Computed values

RPBE//rev-vdW-DF2 run on RhCp(CO)2 adsorbed on Si-terminated MnP-type RhSi(011) (axes b < a < c) (remark: the same calculation in rev-vdW-DF2 missed its lab check; some starts fell apart, so it may be short-lived) finished: adsorption energy E_ads (negative = bound) = -0.45 eV, energy of formation from Rh(s), CH4(g), H2O(g) and H2(g) = 10.13 eV
ωB97M-V//r²SCAN+rVV10 run on H2S adsorbed on fluorinated monoclinic ZrO2(-111), with 18.0 F per nm², coverage 0.75 per nm², intact (remark: not checked against measurements; the surface is metastable, as it has a lower form; a bond of the surface opens) finished: adsorption energy (negative if bound) = -0.63 eV
r²SCAN+rVV10 run on a-Al2O3 (7.2 OH/nm²), reaction O-H* + MoCl5 → O-MoCl4* + HCl at a full inhibitor layer of HCOOH (bound by HCOOH + OH* → CHO2* + H2O; 4.5 per nm²), A = 1.11 nm² per cell (remark: not checked against measurements; one patch of a glass that a learned potential made; other bonds change too; the slab has a lower form) finished: ΔE_rxn (separated reactants → adsorbed products) = -0.22 eV, ΔE_rxn (separated reactants → separated products) = 0.16 eV
r²SCAN run on amorphous mixed oxide of indium, gallium and zinc in the atomic proportions 2:1:1, O atom (bonded to 2 In and 1 Ga at 1.83 to 2.16 Å), no defects, quench #7 (remark: such values missed their lab check; a learned potential made the glass) finished: oxygen-17 quadrupolar coupling C_Q = 5.35 MHz, quadrupolar asymmetry parameter ηQ = 0.13
r²SCAN+rVV10 on rev-vdW-DF2 geometries run on pristine Cu2O(111), ordered monolayer of the phosphonic acid C12H11O3P (R-PO(OH)2 → RPO3H* + H*, R = biphenyl-4-yl, H* on a surface anion), molecules packed at 4.84 per nm², 3 to a cell (remark: this kind of calculation missed its lab check; such changes were mostly too negative; a non-stoichiometric surface may be more stable; not every molecule is bonded to the surface; protons moved, so the layer isn't quite the equation's product; includes a rearrangement of the surface) finished: work function shift ΔΦ on coating (vacuum-level step, excluding band bending) = -1.51 eV
harmonic transition-state theory on RPBE//rev-vdW-DF2 run on dissociation of SiClOC(CH3)(CHC(CH3)(O))* into acac* and SiCl* on Si-terminated IrSi(011) (b < a < c setting), acac: acetylacetonate finished: log10(kf/s⁻¹) at 200 °C = 4.4, log10(kf/s⁻¹) at 300 °C = 6.1, log10(kf/s⁻¹) at 400 °C = 7.4, log10 of the reverse reaction rate per site in s⁻¹ at unit coverages and 300 °C = 12.7
B3LYP-D4/C-PCM with no outer waters run on [Cu(NO2)(H2O)3] in water, roughly tetrahedral, singlet, ligand bound by 1 N; ligand, in any protonation state: nitrite finished: highest harmonic frequency = 3830 cm⁻¹
TASK run on H interstitial at the a-SiO2/a-InGaZnO4 interface, structural model 2, depth of 0.4 Å in amorphous SiO2 from interface 2, 1 O neighbor(s) in charge state +1, 1 Zn neighbor(s) in charge state -1 (remark: one site in one model; a metastable level in HSE06; the H stays a proton, with its electrons on the stack's own atoms; its depth differs with its charge; the same calculation in HSE06 missed its lab check) finished: 0/-1 trap level above the valence band edge of amorphous InGaZnO4 = 1.19 eV
r²SCAN-D4//ωB97X-D3(BJ) run on gas-phase dissociation InMe(NMe3) → In(NMe3) + CH3 (remark: not checked against measurements) finished: bond dissociation energy D_0 = 2.09 eV
r²SCAN run on a Si dangling bond (backed by two Si and one O) with added H near the interface of HfO2/SiO2 on Si(001) (model 2), 0.6 Å into the Si from interface 1, the upper (001) face of Si against SiO2 (remark: one site in one model; a lower structure may be missing; the same calculation in HSE06 missed its lab check) finished: energy change on passivation, with atoms exchanged with H2 molecules and the Fermi level at the centre of the silicon band gap (negative if energy is released) = -1.33 eV
r²SCAN-D4//ωB97X-D3(BJ) run on gas-phase negative ion formation via e⁻ + BHF → BH⁻ + F (remark: not checked against measurements) finished: 0 K thermochemical limit for the reaction = 6.28 eV
CCSD(T)//ωB97X-D3(BJ) run on dissociative electron attachment to gas-phase AlBrI yielding Br⁻ and AlI (remark: not checked against measurements) finished: 0 K thermochemical limit for the reaction = -0.90 eV
r²SCAN run on Sr-doped polar orthorhombic HfO2 (Pca2₁) with Sr on 3.12% of cation sites and charge-compensating vacancies on 1.56% of O sites, uniform switching through the tetragonal structure, (001) film, ε_biax = +1%, one quasirandom Hf31SrO63 cell (remark: not checked against measurements; the tetragonal structure is no minimum here, so the path may pass by others) finished: relative energy of the reversed state (initial state = 0, dopants not redistributed) = 24.7 meV per formula unit, half of the polarisation reversal 2P_s along the c-axis = 43.9 μC cm⁻²
ωB97X-D3(BJ) run on gaseous Al(NH2)3, name: triamidoaluminium finished: vibrational zero-point energy = 2.074 eV
PBE0-D3(BJ) run on gas-phase reaction ReH(CO)5 → Re(CO)5 + H finished: interatomic distance from rhenium to the hydrogen atom of the leaving ligand in the reactant = 1.726 Å, cumulative Wiberg-Mayer bond order of the leaving ligand to the remaining fragment = 0.51, inverse compliance constant of the breaking bond = 209 N/m, QTAIM charge of the leaving ligand in the reactant = -0.28 e, non-ZPE-corrected dissociation energy to fragments in their unrelaxed geometries = 314 kJ/mol
dielectric-dependent range-separated hybrid r²SCAN run on InSe (monolayer, freestanding) with SH in place of one selenium atom (remark: depends on the cell's size; one charge is never the lowest in HSE06 (negative U); such values missed their lab check) finished: acceptor level (0/−1) above Ev = 1.74 eV, acceptor level (0/−1) below Ec = 1.44 eV, charge-state transition energy E(0/-1) on the absolute vacuum scale = -5.20 eV
r²SCAN ΔSCF on r²SCAN+rVV10 geometries run on bare amorphous InGaZnO4, surface In atom (bonded to 3 O, and to C of the adsorbate; 0.5 Å below the adsorbate-free surface's top heavy atom) beside reacted ZnMe2 (split into CH3Zn (on O) and CH3 (on In)), coverage 0.86 per nm² (remark: its lab check passed, but had no case like this; one small patch, and a learned potential made the glass; its calibration, in a metal, may not carry over; other products may be lower) finished: In 3d5/2 XPS binding energy referred to the vacuum level of the surface before adsorption and calibrated to a single measured peak = 450.24 eV
ωB97M-V//ωB97X-D3(BJ) run on the gas-phase dissociation SnHI3⁻ → SnI3 + H⁻ (remark: not checked against measurements) finished: dissociation energy (T = 0 K) = 4.19 eV
ωB97M-V//ωB97X-D3(BJ) run on gas-phase elimination of an atomic chlorine anion from ZrFCl3⁻ to leave ZrFCl2 (remark: not checked against measurements) finished: dissociation energy (T = 0 K) = 2.78 eV
harmonic transition-state theory on rev-vdW-DF2 run on scission of surface-bound Mo(CH2CHCHCH2)(CH2CHCHCH) into surface-bound Mo(CH2CHCHCH2) and CH2CHCHCH on Mo(110) (remark: this method missed its lab check on barriers) finished: log10(kf/s⁻¹) at 200 °C = 3.7, log10(kf/s⁻¹) at 300 °C = 5.2, log10(kf/s⁻¹) at 400 °C = 6.3, log10 of the reverse reaction rate per site in s⁻¹ at unit coverages and 300 °C = 3.9
scalar-relativistic LDA run on isolated neutral Zn–Tl atom pair, lowest state found, referenced to the free atoms (remark: not checked against measurements) finished: interatomic potential at 0.35 Å = 8445.6 eV, interatomic potential at 0.4 Å = 5791.4 eV, interatomic potential at 0.45 Å = 4095.7 eV, interatomic potential at 0.5 Å = 2939.5 eV, interatomic potential at 0.6 Å = 1546.9 eV, interatomic potential at 0.7 Å = 865.0 eV
ωB97X-D3(BJ) run on gaseous CHClBr2, name: dibromochloromethane finished: C–H distance = 1.083 Å, C–Cl distance = 1.751 Å, distance between the central C atom and a coordinating Br atom = 1.919 Å, angle subtended at C by two Br atoms = 111 degrees, angle subtended at C by Br and Cl = 111 degrees, angle subtended at C by Br and H = 107 degrees
r²SCAN + a wind-force scattering model run on orthorhombic TiSi2 (space group Fddd), migration of a lattice Si atom into a neighboring V_Si site, jump length 2.52 Å, fractional displacement (0.25, 0.07, 0.25), axes set so that a < b < c (remark: this method missed its lab check; its sign is often wrong in transition metals) finished: wind effective charge–resistivity product K for current along the hop direction (negative if the atom is pushed with the electrons) = -40 μΩ·cm, electromigration wind-force coefficient K, Z*_wind × ρ, with j ∥ a (negative = force in the direction of electron flow) = -353 μΩ·cm, K (= ρ·Z_wind, j ∥ c, negative along the electron flow) = 76 μΩ·cm
GGA-PBEsol run on NiSi2, (113) surface, fluorite structure, unreconstructed, vicinal to (111), terraces terminated by a complete Si-Ni-Si trilayer, third most stable edge termination in PBEsol at mid-range chemical potentials, lowest-coordinated atom 4-fold Ni, Si deficit of 1 per period relative to bulk plus terraces (remark: not checked against measurements) finished: surface energy γ (chemical potentials midway between the pure elements' limits) = 1.76 J/m^2